Q: What does r2SCAN + transition-state theory with a kT/h prefactor give for a regular Si-O bond near the Hf0.5Zr0.5O2(100) (orthorhombic)/SiO2 (amorphous) interface (0.6 Å into the amorphous SiO2 from interface 1, total charge 0, reaction: Si-O + HCl → Si-Cl + H-O) (remark: one path at one site in one model; not checked against measurements)?
A: The log10 of the zero-point-corrected forward rate per second (at 125 °C) is -26.0, the log10 of the zero-point-corrected forward rate per second (at 400 °C) is -9.9, the log10 of the zero-point-corrected reverse rate per second (at 125 °C) is -12.5 and the log10 of the zero-point-corrected reverse rate per second (at 400 °C) is -1.9.

Q: What does r2SCAN+rVV10 + transition-state theory with a kT/h prefactor give for an O3≡Si• dangling bond near the SiO2/Si0.75Ge0.25(110) interface, with the Si0.75Ge0.25 pseudomorphically strained to Si (4.3 Å into the amorphous SiO2 from interface 2, total charge 0, reaction: Si-H + H′2 → Si-H′ + HH′) (remark: one path at one site in one model; the same calculation in HSE06 missed its lab check)?
A: The log10 of the zero-point-corrected forward rate per second (at 125 °C) is -19.0, the log10 of the zero-point-corrected forward rate per second (at 400 °C) is -5.7, the log10 of the zero-point-corrected reverse rate per second (at 125 °C) is -17.8 and the log10 of the zero-point-corrected reverse rate per second (at 400 °C) is -5.0.

Task: estimate the HISS + transition-state theory with a kT/h prefactor result for a regular Hf-O bond near the interface of amorphous HfO2 on monolayer MoS2 (1.6 Å into the amorphous HfO2 from interface 1, total charge 0, reaction: Hf-O + H2 → Hf-H + H-O) (remark: one path at one site in one model; not checked against measurements).
Answer: log10 of the zero-point-corrected forward rate per second (at 125 °C) 6.7, log10 of the zero-point-corrected forward rate per second (at 400 °C) 9.5, log10 of the zero-point-corrected reverse rate per second (at 125 °C) 9.9 and log10 of the zero-point-corrected reverse rate per second (at 400 °C) 11.4

Q: What does r2SCAN+rVV10 + transition-state theory with a kT/h prefactor give for V_O near the GeO2/Ge(001) interface (2.1 Å into the amorphous GeO2 from interface 1, total charge 0, reaction: Ge-Ge + HF → Ge-F + H-Ge) (remark: one path at one site in one model; the reactants have a lower arrangement; not checked against measurements)?
A: The log10 of the zero-point-corrected forward rate per second (at 125 °C) is -10.4 and the log10 of the zero-point-corrected forward rate per second (at 400 °C) is -0.7.

Task: estimate the HSE06 + transition-state theory with a kT/h prefactor result for an O vacancy near the interface of amorphous HfO2 on amorphous SiO2 (model 2) (5.3 Å into the amorphous SiO2 from interface 1, total charge 0, reaction: Si-Si + H2O → Si-OH + H-Si) (remark: one path at one site in one model; not checked against measurements).
Answer: log10 of the zero-point-corrected forward rate per second (at 125 °C) 1.8, log10 of the zero-point-corrected forward rate per second (at 400 °C) 6.5, log10 of the zero-point-corrected reverse rate per second (at 125 °C) -20.7 and log10 of the zero-point-corrected reverse rate per second (at 400 °C) -6.7

Task: estimate the RPBE + transition-state theory with a kT/h prefactor result for a near-interfacial V_O center in the Al2O3 (amorphous)/β-Ga2O3(-201) stack (1.0 Å into the amorphous Al2O3 from interface 2, total charge 0, reaction: the O vacancy + H2 → 2 H on its cations) (remark: one path at one site in one model; not checked against measurements).
Answer: log10 of the zero-point-corrected forward rate per second (at 125 °C) 1.6, log10 of the zero-point-corrected forward rate per second (at 400 °C) 6.4, log10 of the zero-point-corrected reverse rate per second (at 125 °C) -18.0 and log10 of the zero-point-corrected reverse rate per second (at 400 °C) -5.1

Task: estimate the HISS + transition-state theory with a kT/h prefactor result for an N vacancy near the interface of pseudomorphic Al0.25Ga0.75N on GaN(0001) (3.5 Å into the Al0.25Ga0.75N from interface 1, the Ga face, (0001), of GaN against Al0.25Ga0.75N, total charge +2, reaction: H in the N vacancy → the vacancy + H on a nearby anion) (remark: one path at one site in one model; not checked against measurements).
Answer: log10 of the zero-point-corrected forward rate per second (at 125 °C) -19.2, log10 of the zero-point-corrected forward rate per second (at 400 °C) -5.8, log10 of the zero-point-corrected reverse rate per second (at 125 °C) 2.3 and log10 of the zero-point-corrected reverse rate per second (at 400 °C) 6.9

Task: estimate the HISS + transition-state theory with a kT/h prefactor result for a Ga dangling bond back-bonded to three N atoms near the Al2SiO5/GaN(0001) interface (0.9 Å into the GaN from interface 1, the Ga face, (0001), of GaN against Al2SiO5, total charge 0, reaction: among the atoms of Ga• + H2, a step that breaks H-H and forms Ga-H) (remark: one path at one site in one model; a more direct path may be much lower; not checked against measurements).
Answer: log10 of the zero-point-corrected forward rate per second (at 125 °C) 7.2 and log10 of the zero-point-corrected forward rate per second (at 400 °C) 9.8

Q: What does RPBE + transition-state theory with a kT/h prefactor give for a Si dangling bond (backed by two Si and one O) near the interface of HfO2 on Si(001) (0.4 Å into the Si from interface 1, the upper (001) face of Si against HfO2, total charge 0, reaction: Si-H → H in one of that atom's back bonds) (remark: one path at one site in one model; the same calculation in HSE06 missed its lab check)?
A: The log10 of the zero-point-corrected forward rate per second (at 125 °C) is -7.9 and the log10 of the zero-point-corrected forward rate per second (at 400 °C) is 0.8.

Q: What does RPBE + transition-state theory with a kT/h prefactor give for an O vacancy near the interface between amorphous SiO2 and monolayer MoS2, SiO2 on top (8.0 Å into the amorphous SiO2 from interface 1, total charge 0, reaction: Si-Si + H2 → Si-H + H-Si) (remark: one path at one site in one model; may include a change elsewhere in the stack; not checked against measurements)?
A: The log10 of the zero-point-corrected forward rate per second (at 125 °C) is -11.1, the log10 of the zero-point-corrected forward rate per second (at 400 °C) is -1.0, the log10 of the zero-point-corrected reverse rate per second (at 125 °C) is -25.1 and the log10 of the zero-point-corrected reverse rate per second (at 400 °C) is -9.4.

Task: estimate the RPBE + transition-state theory with a kT/h prefactor result for threefold-coordinated Ge atom bonded to two Ge and one O, close to the Al2O3/Ge(001) interface (0.9 Å into the Ge from interface 1, the upper (001) face of Ge against Al2O3, total charge 0, reaction: Ge-H → bare Ge + H in a nearby bond) (remark: one path at one site in one model; the bonds that change differ from those named; not checked against measurements).
Answer: log10 of the zero-point-corrected forward rate per second (at 125 °C) -8.7, log10 of the zero-point-corrected forward rate per second (at 400 °C) 0.4, log10 of the zero-point-corrected reverse rate per second (at 125 °C) -0.9 and log10 of the zero-point-corrected reverse rate per second (at 400 °C) 5.0

Q: What does HSE06 + transition-state theory with a kT/h prefactor give for a Si dangling bond (backed by three Si, a model of the Pb1 centre) near the interface of model 3 of the SiO2/Si(001) interface (1.0 Å into the Si from interface 1, total charge 0, reaction: Si-H → H in one of that atom's back bonds) (remark: one path at one site in one model; this method missed its lab check)?
A: The log10 of the zero-point-corrected forward rate per second (at 125 °C) is -11.4 and the log10 of the zero-point-corrected forward rate per second (at 400 °C) is -1.2.